{"formula": "α-cristobalite SiO2(101) surface with 4.9 single silanols/nm²", "case": "etch step (*O)2(*S)SiF + HCl(g) → (*O)2SiClF + *SH (HCl breaking the Si-S back bond; S in place of one of the site's O neighbours), 1.63 nm² supercell", "xc": "transition-state theory on RPBE//r2SCAN+rVV10", "remark": "r2SCAN+rVV10 missed its lab check on barriers", "log10 reaction rate (s⁻¹ per free site, from gas, 1 Torr, 25 °C)": -20.5, "log10 reaction rate (s⁻¹ per free site, from gas, 1 Torr, 250 °C)": -10.6, "log10 reaction rate (s⁻¹ per free site, from gas, 1 Torr, 600 °C)": -5.2}
{"formula": "H-covered Si(110)", "case": "reaction SiH4(g) + H* → SiH3* + H2(g) (exchange with a surface group; the molecule's Si atom gives one of its own H atoms to the leaving group, and takes the surface's) at a surface Si atom, 1.25 nm² cell", "xc": "transition-state theory on HSE06-D3(BJ)//r2SCAN+rVV10", "remark": "not checked against measurements", "base-10 logarithm of the per-site rate (s⁻¹, per free site) of barrier crossing from the gas at 1 Torr and 400 °C": -10.7, "base-10 logarithm of the per-site rate (s⁻¹, per free site) of barrier crossing from the gas at 1 Torr and 600 °C": -6.9, "base-10 logarithm of the per-site rate (s⁻¹, per free site) of barrier crossing from the gas at 1 Torr and 800 °C": -4.4, "base-10 logarithm of the per-site rate (s⁻¹, per free site) of barrier crossing from the gas at 1 Torr and 1000 °C": -2.7}